First-principles data

HSE06 hybrid DFT gives Si0.95Sr0.05O1.593N0.238 glass (remark: a learned potential made the glass) a calculated gap with tail states of 4.739 eV. HSE06 hybrid DFT predicts that 33.1Al2O3-52.9SiO2-14La2O3 glass (mol%) (remark: a learned potential made the glass) has a calculated gap with tail states of 5.551 eV.